Calculated properties

We ran DFT (r2SCAN) on cubic elpasolite Cs₂KYF₆ and found that its bulk-to-shear modulus ratio is 2.04, its vl is 3.76 km s⁻¹, its shear wave velocity is 2.05 km s⁻¹, its average sound velocity is 2.29 km s⁻¹, its Debye characteristic temperature is 247 K and its theoretical minimum κL is 0.57 W m⁻¹ K⁻¹.
We ran r2SCAN+rVV10 on orthorhombic Ca₅In₂Bi₆ in Pbam and found that its volume per atom is 31.5 Å³/atom.